Cr2SnS4 in P2/m by r²SCAN+rVV10 -> net magnetization 0.86 μ_B/atom
K4SeS in R-3m by DFT-r2SCAN -> net magnetization 0.00 μ_B/atom
TaReC2 in P-6m2 by DFT-r2SCAN -> net magnetization 0.00 μ_B/atom
KInF3 in P-1 by DFT-r2SCAN -> net magnetization 0.00 μ_B/atom
Ti3O in R-3 by DFT-r2SCAN -> net magnetization 0.00 μ_B/atom
zinc thiogallate in P-42m by DFT-r2SCAN -> net magnetization 0.00 μ_B/atom
Li7AuN2 in Cmmm by DFT-r2SCAN -> net magnetization 0.00 μ_B/atom
RbC2O2 in C2/m by DFT-r2SCAN -> net magnetization 0.00 μ_B/atom
copper antimony diselenide in Pnma by HSE06+D3 -> net magnetization 0.00 μ_B/atom
selenium dioxide in P212121 by r²SCAN+rVV10 -> net magnetization 0.00 μ_B/atom
NaAgTe6 in Pm-3m by r²SCAN+rVV10 -> net magnetization 0.00 μ_B/atom
delta-molybdenum mononitride in P63mc by DFT-r2SCAN -> net magnetization 0.00 μ_B/atom
SrInAsO in P3m1 by DFT-r2SCAN -> net magnetization 0.00 μ_B/atom
HfRhPdGa in F-43m by DFT-r2SCAN -> net magnetization 0.00 μ_B/atom
Fe2MnGa in P4/mmm by DFT-r2SCAN -> net magnetization 2.04 μ_B/atom
ScMgP8 in P-1 by DFT-r2SCAN -> net magnetization 0.00 μ_B/atom